Simulation summary

According to r2SCAN+rVV10, monoclinic Cu$_{3}$CdSbS$_{5}$ [Pm, monoclinic] has a net magnetization of 0.00 μB per atom.
According to r2SCAN+rVV10, Ag2Ta2Se5 [P21/m] has a net magnetization of 0.00 μB per atom.
At the r2SCAN+rVV10 level, monoclinic MoF$_{6}$·H$_{2}$O [Cm, monoclinic] shows a net magnetization of 0.00 μB per atom.
According to r2SCAN, rhombohedral lithium scandium oxide (LiScO$_{2}$) [R-3m, rhombohedral] has a net magnetization of 0.00 μB per atom.
At the r2SCAN level, Ti3Nb2Sb [P-1] (remark: the magnetic order is undecided) shows a net magnetization of 0.14 μB per atom.
According to r2SCANh, orthorhombic titanium ruthenium oxide (Ti$_{2}$RuO$_{6}$) [Pmn2$_{1}$, orthorhombic] has a net magnetization of 0.00 μB per atom.
According to r2SCAN, orthorhombic WNiRu intermetallic [Amm2, orthorhombic] has a net magnetization of 0.00 μB per atom.
According to r2SCAN+U, trigonal strontium zinc cobalt oxide (Sr$_{2}$ZnCoO$_{4}$) [P3$_{1}$21, trigonal] has a net magnetization of 0.00 μB per atom.
At the r2SCAN+rVV10 level, trigonal SnSF$_{2}$ [P3$_{1}$21, trigonal] shows a net magnetization of 0.00 μB per atom.
According to r2SCAN, rhombohedral cobalt silicide (Co$_{4}$Si$_{3}$) [R-3, rhombohedral] has a net magnetization of 0.57 μB per atom.
At the r2SCAN+rVV10 level, cubic vanadium selenide (VSe$_{2}$) [F-43m, cubic] shows a net magnetization of 0.38 μB per atom.
According to r2SCAN, orthorhombic titanium germanide (Ti$_{6}$Ge) [Cmcm, orthorhombic] has a net magnetization of 0.00 μB per atom.
According to r2SCAN+rVV10, CrRuTe3 [P21/m] (remark: the magnetic order is undecided) has a net magnetization of 0.65 μB per atom.
According to r2SCAN+rVV10, hexagonal barium phosphide (BaP) [P-62m, hexagonal] has a net magnetization of 0.00 μB per atom.
At the r2SCAN level, Co2Hf2NbN5 [Cm] shows a net magnetization of 0.00 μB per atom.
At the r2SCAN+rVV10 level, orthorhombic gallium sulfide (GaS$_{2}$) [Aea2, orthorhombic] shows a net magnetization of 0.00 μB per atom.
At the r2SCAN level, monoclinic TiGeO$_{4}$ [P2$_{1}$/c, monoclinic] shows a net magnetization of 0.00 μB per atom.
According to r2SCAN, monoclinic indium ruthenium oxide (In$_{2}$RuO$_{5}$) [Cc, monoclinic] has a net magnetization of 0.00 μB per atom.
According to r2SCAN+rVV10, monoclinic scandium selenide (Sc$_{3}$Se$_{5}$) [C2/m, monoclinic] has a net magnetization of 0.00 μB per atom.
According to r2SCAN+U, orthorhombic magnesium nickel ruthenium oxide (MgNiRuO$_{4}$) [Imma, orthorhombic] has a net magnetization of 0.00 μB per atom.
According to r2SCAN+rVV10, In2SnO5 [P1] has a net magnetization of 0.00 μB per atom.
At the r2SCAN level, tetragonal barium copper cobalt nitride (Ba$_{2}$CuCoN$_{2}$) [P4$_{2}$/mnm, tetragonal] shows a net magnetization of 0.00 μB per atom.
According to HSEsol, tetragonal LiBa$_{2}$Sr$_{2}$AlMo$_{2}$O$_{12}$ [I4$_{1}$/amd, tetragonal] has a net magnetization of 0.00 μB per atom.
At the r2SCAN level, LuNi3H [Pm-3m] shows a net magnetization of 0.00 μB per atom.